Calculated properties

| formula | space group | case | method | remark | ΔEf [eV atom⁻¹] | lab value |
|---|---|---|---|---|---|---|
| CaCoNiSi₂ | I-4, No. 82 | - | SevenNet-0 (machine-learned potential) | - | -0.65 | - |
| LiCuIn₂Se₂S₂ | C2, No. 5 | - | r²SCAN-L | - | -0.80 | - |
| Co₄NiCu₅ | Cm, No. 8 | - | DFT-PBEsol | - | 0.14 | - |
| rocksalt HgSe | Fm-3m, No. 225 | started as I4/mmm | hybrid DFT (HSE06) | doubtful: it includes the strain energy of another functional's geometry | -0.10 | HgSe (sphalerite, F-43m): formation enthalpy -58.6 kJ/mol |
| NbMo₂Se₂Te₄ | P3m1, No. 156 | - | r²SCAN+rVV10 | - | -0.52 | - |
| Au₃Ag₆Sn₂Bi | P3m1, No. 156 | - | DFT-PBEsol | - | 0.01 | - |
| Pb₅SnS₆ | C2/m, No. 12 | - | DFT-PBEsol | - | -0.54 | - |
| Al₅InSb₂As₄ | P3m1, No. 156 | - | revTPSS | - | -0.26 | - |
| FeCoIn | P63/mmc | - | MACE-MPA-0 (machine-learned potential) | - | 0.24 | - |
| InAs | Cmcm, No. 63 | - | DFT (LDA) | doubtful: it includes the strain energy of another functional's geometry | -0.05 | InAs (F-43m): formation enthalpy -58.6 kJ/mol (298 K) |
| BaPbO₂ | P4/mmm, No. 123 | - | hybrid DFT (HSE06) | - | -1.69 | - |
| SrLi6F8 | R-3 | - | LAK | doubtful: it includes the strain energy of another functional's geometry | -3.38 | - |